Simulation summary

formula  space group  method  remark  ΔE_f [eV/atom]
AuIn3P4  Pmmm, No. 47  PET-MAD-S 1.6 (machine-learned potential)  -  0.3
WTi3Si4  Pm, No. 6  r2SCAN+rVV10  doubtful: it includes the strain energy of another functional's geometry  -0.6